Calculated properties

ordered Hf0.5Zr0.5Cl4 [P2, #3], +0.75% biaxial strain in the (001) plane by HSE06@PBE => theoretical bandgap 5.23 eV
ordered SnS1.5Se0.5 [Imm2, #44], +2.4% uniaxial strain along [100], other dimensions held by DFT (PBEsol) => electron effective mass m* 0.39 m_0
ordered Hf0.5Zr0.5N [Pmmn, #59] by PET-OMat-S (machine-learned potential) => arithmetic mean of the Voigt and Reuss shear moduli 142.9 GPa, E_Hill 357.2 GPa, Poisson's ratio (Hill) 0.249, longitudinal sound velocity vl (polycrystalline) 6.431 km s⁻¹, transverse elastic wave velocity in the polycrystal 3.716 km s⁻¹, Debye temperature derived from elastic moduli 537.3 K
LiLaBi2O7 [I-4m2] by MACE-MPA-0 (machine-learned potential) => bulk modulus B 52 GPa